Simulation summary

- trigonal Hf5Fe2Cu in P3m1, no. 156: r2SCAN theoretical band gap Eg 0.00 eV
- hexagonal RhSCl in P63mc, no. 186: r2SCAN theoretical density 4.61 g/cc, energy relative to competing phases 5 meV atom⁻¹, crystal binding energy relative to isolated atoms 4.00 eV atom⁻¹
- SrMn2Co2Al2Sn2 in P4mm: r2SCAN bulk elastic modulus 70 GPa
- rhombohedral MgB2N2 in R-3m, no. 166: r2SCAN bulk elastic modulus 259 GPa
- monoclinic Zn2Au2O3 in P2/c, no. 13: r2SCAN enthalpy of formation -0.92 eV atom⁻¹
- tetragonal LaBiHfO5 in P-4, no. 81, no spin: r2SCAN+rVV10 mean atomic volume 14.8 A^3/atom
- trigonal Li8Mn3GeO9 in P31m, no. 157: r2SCAN+U bulk elastic modulus 78 GPa
- triclinic Zn7Be5Si6O24 in P1, no. 1: HSE06 theoretical band gap Eg 5.80 eV